Ni₂Ga₂Ge in C2/m, no. 12 by PBEsol+DMFT → largest lasting magnetic moment of any d shell in the paramagnetic regime 0.024 μ_B, highest instantaneous on-site magnetic moment of the d electrons 0.969 μ_B, mass enhancement m*/m 1.118
In2Al2N3P in Cm by r²SCAN (remark: without LO-TO splitting) → highest optical phonon frequency at Γ 686 cm-1